DFT results

Ta2CP (P63/mmc) | PET-OMAD-S (machine-learned potential) | elastic tensor component C44: 200.1 GPa | Hill-averaged Poisson ratio: 0.261 | vL (polycrystal): 5.731 km s⁻¹ | polycrystalline transverse sound velocity: 3.258 km s⁻¹ | ΘD (elastic): 455.7 K
SrAl6ZrO12 (C2, no. 5), biaxially strained by -2% in the (100) plane | PBE | longest center-to-vertex distance in the Sr coordination polyhedron: 2.392 Å | perpendicular strain ε⊥ along the (100) normal: 1.065 %